amorphous 1:3:6 indium-gallium-zinc oxide, O atom (bonded to 1 Ga and 2 Zn at 1.82 to 1.91 Å), no defects, quench #7 by r2SCAN with semicore states (remark: such values missed their lab check; a learned potential made the glass) → quadrupole coupling C_Q of ¹⁷O 5.06 MHz
beta-Ga2O3 (C2/m, No. 12), Mo substitutional on Ga, charge +1, spin 1, on the Ga site with 6 O at a mean 2.00 Å, about C1 symmetry, nucleus: O with 2 Ga at 1.84 to 1.96 Å and 1 Mo at 2.03 Å, 2.03 Å from the atom with the most spin by DD-PBE0 on HSE06 geometries → isotropic ¹⁷O hyperfine coupling a -2.03 MHz, axial ¹⁷O hyperfine coupling b (A∥ = a + 2b) -3.75 MHz, quadrupole coupling eQVzz/h of ¹⁷O 4.73 MHz, net spin on the atom (in its Voronoi cell) 0.092 electrons
hexagonal La2O3 (P-3m1, No. 164), Ti substitutional on La, total magnetic moment 1 μB for q = 0 and 0 μB for q = -1, metastable configuration at q = -1 by r2SCAN + one-dimensional multiphonon theory with HSE06 coupling (remark: from an extrapolated curve; such values missed their lab check badly, and real capture can be far faster) → direct multiphonon capture cross-section at 300 K (electron capture at charge 0) 3.8e-17 cm²
H-Ge(100) surface (2×1, 1 H on each dimer atom), etch step (*Ge)2GeI2 → the surface without it + GeI2(g) (GeI2 leaving; once the site has reacted with 1 HI), computational cell spanning 1.28 nm² in the surface plane by r2SCAN+rVV10 → zero-point correction to the reaction energy (to the separated products) -0.05 eV
freestanding (011)-oriented Hf0.5Zr0.5O2 thin film 8 cation layers thick, cut from the ferroelectric orthorhombic Pca2_1 phase, [001] polar axis, Hf and Zr on alternating atomic planes, pristine surfaces by r2SCAN+rVV10 (remark: not checked against measurements; it may have no barrier to the lower form; only metastable) → mean bond length of O bound to 2 cations (at the polarization's negative face) 2.01 Å, mean Bader charge of O bound to 2 cations (at the polarization's negative face) -1.24 e, mean bond length of O bound to 3 cations (at the polarization's negative face) 2.11 Å, mean Bader charge of O bound to 3 cations (at the polarization's negative face) -1.31 e
BN (F-43m, No. 216), Al interstitial, net charge +1 e by HSE06 (partly with r2SCAN force constants) + T-matrix (remark: not checked against measurements; the defect's scattering is probably a little low; a charged defect's resonance can depend on the cell's size; from a small supercell, whose images affect the defect strongly) → lowest resonant phonon-scattering frequency (sharp or broad, from the scattering phase shifts) 5.9 THz
near-surface diffusion of F deeper into Co/Si-terminated CoSi2(110), F at 1.2 at./nm², from its strongest binding site on the surface to its strongest within 2.15 Å below it by r2SCAN+rVV10 on rescaled rev-vdW-DF2 geometries (remark: not checked against measurements) → overall barrier (without zero-point energy) 4.56 eV
pristine RuAl (110) facet, O atom (bonded to C; O-C 1.15 Å; one of 2 alike) of intact adsorbed dicobalt hexacarbonyl tert-butylacetylene, adsorbate coverage of 1.00 per nm² by r2SCAN on r2SCAN+rVV10 geometries (remark: partly dissociated, with a bond stretched by over 18%; at best metastable, as a reacted form is lower; a charge-transfer final state, so the main line may lie higher) → Bader charge of O (with the core hole, counting its charge) -0.72 e, adsorbate's gain of Bader electrons with the core hole (which overstates the charge transfer) 0.95
B1-phase Al0.75Sc0.25N with Ca occupying 8.33% and Ti occupying 8.33% of cation sites, unstressed, disorder represented by a single Al28Sc12Ti4Ca4N48 quasirandom cell by PBEsol (remark: not checked against measurements) → lattice constant a 4.263 Å
amorphous gallium zinc oxide with an atomic Ga:Zn ratio of 5:1, O atom (bonded to 2 Ga and 2 Zn; 3.97 Å from the defect) at an O vacancy holding two H (charge +2; as one H on metal and a hydroxyl; the missing O was bonded to 3 Ga; nearest metals Ga at 1.9 Å, Ga at 2.0 Å, Ga at 2.1 Å, Zn at 3.0 Å and Ga at 3.1 Å) by HSE06 on r2SCAN geometries (remark: such values missed their lab check; a learned potential made the glass) → quadrupole coupling C_Q of ¹⁷O 2.01 MHz
wurtzite AlN with Mg on 25% of the cation sites and Hf on 25% of the cation sites, with the dopants filling adjacent basal planes in turn, stress-free, Al24Mg12Hf12N48 cell by r2SCAN+rVV10 → mean Bader charge of Mg 1.69 e, mean Bader charge of Hf 2.27 e, mean Bader charge of Al 2.49 e, mean Bader charge of N -2.23 e
amorphous In-Ga-Zn oxide (In:Ga:Zn = 3:1:1), In atom (bonded to 6 O; 3.71 Å from the defect) (the lower in coupling of 2 such) at an O vacancy holding one H (charge -1; as H on metal; the missing O was bonded to 2 In, 1 Ga and 1 Zn; nearest metals Zn at 2.0 Å, Ga at 2.1 Å, In at 2.3 Å, In at 2.5 Å and In at 3.2 Å) by HSE06 on r2SCAN geometries (remark: such values missed their lab check, which had only other elements; a learned potential made the glass; it may ionize in a larger cell; metals trap two of the electrons, and in HSE06 such forms are almost never as stable as charge +1) → quadrupole coupling C_Q of ¹¹⁵In -99 MHz
elementary step SiH3CH3* → SiH2CH3* + H* on NbSi2(10-12) (Si termination) with CH3 pre-adsorbed at 7.8 per nm², 1.53 nm² of surface per periodic cell by r2SCAN+rVV10//rev-vdW-DF2 (remark: the same calculation in rev-vdW-DF2 missed its lab check on clean surfaces' barriers; the barrier may be far too high, as the path may not begin at the reactant's lowest pose; the surface itself rearranges; the layer rearranges into a higher form than its reference, and a lower one may exist; may include a further rebuilding of the surface; it binds differently on the clean surface) → energy of the transition state less that on the clean surface, both relative to the gas 0.90 eV
amorphous SiO2 of ordinary density, built by bond switching, one HF molecule, at one cell's bottleneck, in a ring of 8 Si and 8 O atoms, centred 1.98 Å from the nearest atom of the undisturbed glass, closest contact H to O 1.60 Å by r2SCAN on r2SCAN+rVV10 geometries (remark: not checked against measurements; the glass is a bond-switching model) → barrier to permeation (highest point of the easiest path through the glass, relative to the free gas) 0.23 eV, barrier to diffusion (highest point of the easiest path through the glass, relative to the lowest site) 0.69 eV
a parallel bilayer of MgBr2 on GaSe in AbbA AbC stacking, sites lettered from the bottom, anions in capitals, strained to a common lattice by LDA (remark: not checked against measurements) → energy relative to AbbA BcA stacking 45.56 meV per unit cell, interlayer spacing between the facing atomic planes 3.800 Å, electrostatic potential step (vacuum above minus below) 38.9 mV
Sn-doped antipolar orthorhombic Pbca ZrO2 with 6.25% of the cation sites occupied by Sn, epitaxially strained to the (111) plane of the polar phase at 0% biaxial strain, in its own lowest-energy orientation, single Zr30Sn2O64 SQS by r2SCAN+rVV10 (remark: not checked against measurements) → energy relative to the polar Pca21 film -11.5 meV per formula unit
SiMe3(NHSiMe3) adsorbed on bare bixbyite In2O3(111), coverage 0.56 per nm², reacted: split into Si2C5H16N (on O) and CH3 (on O), 1 Si-C bond opened by RPBE-D3//r2SCAN+rVV10 (remark: not checked against measurements; electrons probably enter the slab's conduction band, so it's sensitive to the cell and method; other products may be lower) → reactive adsorption energy from the gas (negative if exothermic) -2.14 eV
the reaction Al(MeCp)I* → AlI* + (MeCp)* on Al-terminated D023-ZrAl3(110) by r2SCAN+rVV10//rev-vdW-DF2 (remark: the same calculation in rev-vdW-DF2 missed its lab check) → activation barrier from the adsorbed reactant 0.48 eV
interstitial Sn in a-SiCN:H with 21 at.% H, q = 0 e, averaged over the simulation cells by PBEsol on r2SCAN geometries (remark: not checked against measurements; the glass is a bond-switching model; the guest binds to a flaw of the glass in some cells; a lower path may be missing; the glass settles at the lowest site, which raises the barrier) → barrier to migrate 10 Å from its lowest site 3.00 eV
gas-phase ligand exchange CoCl2 + SiH3N(CH3)2 → Co(N(CH3)2)Cl + SiH3Cl by ωB97X-D3(BJ) → Co-N distance (new bond in the first product) 1.80 Å, Co-N Mayer bond order (new bond in the first product) 1.05, Hirshfeld charge on the Co in the first product 0.43 e, Si-Cl distance (new bond in the second product) 2.05 Å, Si-Cl Mayer bond order (new bond in the second product) 1.13, Hirshfeld charge on the Si in the second product 0.34 e
O_i point defect near the interface of a-Al2O3 on a-InGaZnO4, 6.0 Å into a-InGaZnO4 from interface 2, q = +2: 2 O neighbours, q = -2: 1 Ga + 3 In + 1 Zn neighbours by TASK (remark: one site in one model; a metastable level in HSE06; the glass itself may hold the carrier; includes a wider rearrangement of the stack; not converged with the cell's size; the same calculation in HSE06 missed its lab check) → transition level above valence band of amorphous InGaZnO4 (-1/-2) 0.46 eV
amorphous indium gallium oxide with an atomic In:Ga ratio of 2:1, O atom (bonded to 2 In and 2 Ga at 1.89 to 2.49 Å), no defects, quench #6 by r2SCAN with semicore states (remark: such values missed their lab check; a learned potential made the glass) → quadrupole coupling C_Q of ¹⁷O 3.42 MHz
amorphous 5:1:6 indium-gallium-zinc oxide, O atom (bonded to 3 In; 2.87 Å from the defect) at an O vacancy (charge +2; the missing O was bonded to 3 In and 1 Ga; nearest metals In at 2.4 Å, In at 2.5 Å, Ga at 2.6 Å, In at 2.8 Å and Zn at 3.4 Å) by r2SCAN (remark: such values missed their lab check; a learned potential made the glass) → quadrupole coupling C_Q of ¹⁷O -5.03 MHz, field-gradient asymmetry η 0.88
amorphous HfO2 on monolayer WSe2, Se vacancy with added 2 H (charge +2; 1.3 Å into the monolayer WSe2 from the interface; nearest its centre are H at 1.5 Å, W at 2.2 Å and H at 2.3 Å) in a stack by PBEsol on HSE06+D3(BJ) geometries (remark: atoms' shifts narrowly missed their lab check; one small model of the interface) → initial-state Se 3d binding-energy shift caused by the defect (one atom 4.2 Å from the defect's centre) 0.31 eV, initial-state O 1s binding-energy shift caused by the defect (one atom 4.8 Å from the defect's centre) 0.56 eV, initial-state Hf 4f binding-energy shift caused by the defect (one atom 4.9 Å from the defect's centre) 0.44 eV, initial-state O 1s binding-energy shift caused by the defect (one atom 5.0 Å from the defect's centre) 0.30 eV, initial-state O 1s binding-energy shift caused by the defect (one atom 5.4 Å from the defect's centre) 0.22 eV